AgZn5 (space group #123) by HISS -> theoretical band gap 0.00 eV
Al2As5B4P (space group #8) by r2SCAN meta-GGA -> theoretical band gap 0.43 eV